Computed values

interstitial H near the interface of HfO2/SiO2 on Si(110), 0.1 Å into the Si from interface 1, the upper (110) face of Si against SiO2, bonded to 1 O at charge +1, bonded to 1 Si at charge -1
functional: DFT-HSE06
remark: one site in one model; its rebonding leaves an atom further out short of a bond; this method missed its lab check
isotropic 29Si hyperfine parameter at the most spin-polarized atom in charge state 0: -240.1 MHz